DFT results

According to PET-OMat-S (machine-learned potential), Mo2RuCo3 in No. 166 has a heat of formation of 0.08 eV atom⁻¹. According to SevenNet-0 (machine-learned potential), β2-Na2UF6 has a heat of formation of -3.25 eV atom⁻¹. According to PBEsol, Au2HfSSe2 in No. 12 has a heat of formation of -0.60 eV atom⁻¹. According to PET-OMat-S (machine-learned potential), Ca4AgPd3Zn2 in No. 5 has a heat of formation of -0.59 eV atom⁻¹. At the r²SCAN level, LaAg3O4 in No. 223 shows a heat of formation of -1.24 eV atom⁻¹. According to PBEsol, FeGa6Ge2 in No. 189 has a heat of formation of -0.01 eV atom⁻¹. At the r²SCAN level, Sr2ZnAg4Ga3 in No. 115 shows a heat of formation of -0.29 eV atom⁻¹. At the rev-vdW-DF2 level, Pt2Ni3TiAl6 in No. 38 (remark: doubtful: it includes the strain energy of another functional's geometry) shows a heat of formation of -0.67 eV atom⁻¹. According to rev-vdW-DF2, WSn3S3Se5 in No. 6 has a heat of formation of -0.38 eV atom⁻¹. At the MACE-MPA-0 (machine-learned potential) level, SnSTe in No. 6 (Pm order with 63% unlike pairs) (remark: doubtful: it includes the strain energy of another functional's geometry) shows a heat of formation of -0.22 eV atom⁻¹. According to OFR2, HfSn4Se7Te3 in P3m1 (remark: doubtful: it includes the strain energy of another functional's geometry) has a heat of formation of -0.50 eV atom⁻¹. At the r²SCAN level, Pb3Hg2S4Se in R3m (remark: doubtful: it includes the strain energy of another functional's geometry) shows a heat of formation of -0.43 eV atom⁻¹. According to HSE06, LiZrIrSi in No. 216 has a heat of formation of -0.98 eV atom⁻¹. At the PET-OMat-S (machine-learned potential) level, LaInZnTe3 in No. 63 shows a heat of formation of -0.85 eV atom⁻¹. According to AM05, GaSbO4 in P1 (remark: doubtful: it includes the strain energy of another functional's geometry) has a heat of formation of -1.44 eV atom⁻¹. At the PBEsol level, Mn4Pt2ZnCu in No. 21 shows a heat of formation of -0.22 eV atom⁻¹. At the AM05 level, YLaAl4 in No. 216 shows a heat of formation of -0.49 eV atom⁻¹. At the LDA level, HfCo6Sn in No. 123 (remark: doubtful: it includes the strain energy of another functional's geometry) shows a heat of formation of -0.10 eV atom⁻¹. According to PBEsol, Hf3Pd2Ni2P4 in No. 6 has a heat of formation of -1.04 eV atom⁻¹. At the TPSS level, Bi2RuTiO6 in No. 12 (remark: doubtful: it includes the strain energy of another functional's geometry) shows a heat of formation of -1.47 eV atom⁻¹. At the PET-OMat-S (machine-learned potential) level, PdIn5 in No. 123 shows a heat of formation of -0.18 eV atom⁻¹. At the AM05 level, wurtzite HgTe in P63mc shows a heat of formation of -0.18 eV atom⁻¹. In experiments on HgTe (F-43m), the formation enthalpy is -7.6 kcal/mol (298 K). According to r²SCAN, RuCo4 in No. 87 (remark: doubtful: it includes the strain energy of another functional's geometry) has a heat of formation of 0.15 eV atom⁻¹. At the LDA level, Ag2SnCl6 in R-3 (remark: doubtful: it includes the strain energy of another functional's geometry) shows a heat of formation of -0.87 eV atom⁻¹. According to PET-OMat-S (machine-learned potential), Pb2TiBiSe6 in No. 148 has a heat of formation of -0.51 eV atom⁻¹. At the rSCAN level, CsKPb2As2 in No. 156 shows a heat of formation of -0.46 eV atom⁻¹. At the SevenNet-0 (machine-learned potential) level, Ba4Pb3O10 in I4/mmm shows a heat of formation of -1.86 eV atom⁻¹. At the r²SCAN level, LaAgIn5 in No. 123 shows a heat of formation of -0.36 eV atom⁻¹. According to rev-vdW-DF2, SnGe3Se2Te2 in No. 6 has a heat of formation of -0.20 eV atom⁻¹. At the LAK level, TiCrAs in No. 189 shows a heat of formation of -0.40 eV atom⁻¹. At the r²SCAN+rVV10 level, BaSn5 in No. 191 (remark: doubtful: it includes the strain energy of another functional's geometry) shows a heat of formation of -0.33 eV atom⁻¹. At the PET-OMat-S (machine-learned potential) level, Tl2SnSeTe in No. 11 shows a heat of formation of -0.36 eV atom⁻¹.